DFT results

MnGa2S4 [C2/c, no. 15] | DFT-r2SCAN | elastic stiffness C44 31.5 GPa | elastic stiffness C55 20.6 GPa | elastic stiffness C66 27.8 GPa | elastic stiffness C15 -0.1 GPa | elastic stiffness C25 -10.6 GPa | elastic stiffness C35 -11.2 GPa
LaZr2Co9 [R-3m] | DFT-r2SCAN | plasma energy 2.53 eV | Fermi-surface rms average of vF 1.97 ×10⁵ m/s | product of resistivity and mean free path 18.4 ×10⁻¹⁶ Ω m² | minimum plasma frequency 2.44 eV | maximum plasma frequency 2.70 eV | figure of merit ρλ along the optimal transport axis 17.4 ×10⁻¹⁶ Ω m²
Sr2Rh3Cu [R-3m, no. 166] | DFT-r2SCAN | average net Bader charge per Sr atom 1.27 e | average net Bader charge per Rh atom -0.76 e | average net Bader charge per Cu atom -0.25 e
Ru2Si [I4/mmm, no. 139] | DFT-r2SCAN | plasma energy 6.17 eV | Fermi-surface rms average of vF 4.65 ×10⁵ m/s | product of resistivity and mean free path 6.60 ×10⁻¹⁶ Ω m² | minimum plasma frequency 5.03 eV | maximum plasma frequency 6.66 eV | figure of merit ρλ along the optimal transport axis 5.93 ×10⁻¹⁶ Ω m²
TiSnF6 [C2/c, no. 15] | DFT-HSE06 | calculated E_gap 4.1 eV
Y6Ni2N [P21/c, no. 14] | DFT-r2SCAN | modulus of rigidity 27.5 GPa | elastic modulus 72.5 GPa | lateral contraction ratio ν 0.32 | crystal density 5.31 g/cm3 | bulk modulus 65.9 GPa | universal anisotropy factor AU 0.19
Ta5CuS [F-43m, no. 216] | DFT-r2SCAN | plasma energy 1.47 eV | Fermi-surface rms average of vF 2.00 ×10⁵ m/s | product of resistivity and mean free path 47.2 ×10⁻¹⁶ Ω m²
Cs2Cu2CrS4 [P42/mcm, no. 132] | DFT-r2SCAN | depth of the other spin channel's band edge below the valence band maximum 0.51 eV | opposite-spin conduction band edge above the CBM 0.70 eV